| Formula | System | Theory | Remark | (-1/-2) charge transition level above the VBM of 4H-SiC [eV] |
|---|---|---|---|---|
| O_i near SiO₂/4H-SiC on the polar (0001) and (0001̄) faces (model 3) | 0.3 Å into the 4H-SiC from interface 1, the Si face, (0001), of 4H-SiC against SiO2, bonded to 2 Si at charge 0, bonded to 2 Si at charge -2 | TASK | one site in one model; a metastable level in HSE06; its depth differs with its charge; the same calculation in HSE06 missed its lab check | 0.54 |